DFT results

compound	system	method	remark	result
clean monoclinic HfO2(001) surface	surface Hf atom (bonded to 4 O and 2 H, and to Si of the adsorbate; 0.8 Å below the adsorbate-free surface's top heavy atom) beside intact adsorbed Si2H6, coverage = 0.95/nm2	PBEsol ΔSCF on r2SCAN+rVV10 geometries	its lab check passed, but had no case like this; the surface is metastable, as it has a lower form; its calibration, in a metal, may not carry over; at best metastable, as a reacted form is lower; a bond of the surface opens; less sure for a transition metal in a compound	Hf 4f7/2 core-level binding energy (CLBE, from the surface's pre-adsorption vacuum level, aligned to one measured peak) 21.59 eV
bare C54-TiSi2(001)	Hf atom (bonded to 4 N, and to 2 Si of the surface) of intact adsorbed Hf(NEtMe)4, coverage 0.64 per nm²	r2SCAN ΔSCF on r2SCAN+rVV10 geometries	its lab check passed, but had no case like this; the thin slab distorts; the surface is metastable, as it has a lower form; its calibration, in a metal, may not carry over; less sure for a transition metal in a compound	Hf 4f7/2 binding energy (referenced to the Fermi level, calibrated to one measured line) 15.68 eV
AlN(0001) with a 3:4 ratio of adsorbed F to top-layer Al	Hf atom (bonded to 4 N, and to 2 F of the surface) of intact adsorbed Hf(NMe2)4, coverage = 1.00/nm2	HSE06 ΔSCF on r2SCAN+rVV10 geometries	its lab check passed, but had no case like this; the slab has an unscreened polarization field; partly dissociated, with a bond stretched by over 18%; the slab's own field lowers the top's lines by roughly 0.55 eV against the substrate's; its calibration, in a metal, may not carry over; a bond of the surface opens; less sure for a transition metal in a compound	Hf 4f7/2 core-level binding energy (CLBE, from the surface's pre-adsorption vacuum level, aligned to one measured peak) 22.26 eV
OH-terminated α-Al2O3(1-102) with terminal and bridging OH densities of 4.1 and 4.1 nm⁻², respectively	Hf atom (bonded to 4 Cl, and to 3 O of the surface) of intact adsorbed HfCl4, coverage = 0.82/nm2	r2SCAN ΔSCF on r2SCAN+rVV10 geometries	its lab check passed, but had no case like this; its calibration, in a metal, may not carry over; a bond of the surface opens; less sure for a transition metal in a compound	Hf 4f7/2 core-level binding energy (CLBE, from the surface's pre-adsorption vacuum level, aligned to one measured peak) 22.07 eV
Cl-terminated Ge(100)-(2×1) (one Cl per dimer atom)	Hf atom (in C8H24HfN4; bonded to 4 N, and to Cl of the surface) of reacted Hf(NMe2)4 (turned into C8H24ClHfN4 (with Cl from the slab, on Ge)), coverage = 0.78/nm2	HSE06 ΔSCF on r2SCAN+rVV10 geometries	its lab check passed, but had no case like this; its calibration, in a metal, may not carry over; other products may be lower; less sure for a transition metal in a compound	Hf 4f7/2 core-level binding energy (CLBE, from the surface's pre-adsorption vacuum level, aligned to one measured peak) 20.64 eV